First-principles data

Q: What does DFT (r2SCAN) give for Ac2RhSi3 (Fmmm)?
A: The number of electrons in occupied 6d states per Ac atom is 2.1, the centre of gravity of the occupied Ac 6d states with respect to the Fermi energy is -2.78 eV, the number of electrons in occupied 5f states per Ac atom is 0.4, the centre of gravity of the occupied Ac 5f states with respect to the Fermi energy is -2.91 eV, the number of electrons in occupied 4d states per Rh atom is 8.4 and the centre of gravity of the occupied Rh 4d states with respect to the Fermi energy is -2.33 eV.

Q: What does DFT (r2SCAN) give for TiCu2Ga3 (Cmmm)?
A: The ratio of absorption cross-section to particle volume for a small sphere suspended in water at wavelengths of 400 to 700 nm is 11 μm²/μm³ and the ratio of absorption cross-section to particle volume for a small sphere suspended in water at wavelengths of 700 to 1350 nm is 5.9 μm²/μm³.